Crystal & Space group & Case & Method & Remark & Result \\
\hline
Y₂GaSnGe & P2₁/m, #11 & Al_Ga defect, substituted fraction x = 1/6 & r2SCAN & - & N(E) within ~0.4 eV of EF 0.478 states/eV per atom \\
AcScTeO6 & P312 & neutral Sc interstitial, 27-atom cell, from the pure elements & LAK & doubtful: it includes the strain energy of another functional's geometry & formation energy -1.51 eV \\
Fe3GaSn2 & P6/mmm & neutral Ga-on-Fe antisite, 36-atom cell & r2SCAN & - & average outward displacement of the defect's nearest neighbors 0.053 Å; largest atomic shift in the host crystal 0.106 Å \\
Y₈As₃PS₄ & R3̄m, #166 & V_S⁰ defect (site 2 of 2), 32-atom simulation cell & r2SCAN & - & average outward displacement of the defect's nearest neighbors 0.003 Å; largest atomic shift in the host crystal 0.032 Å \\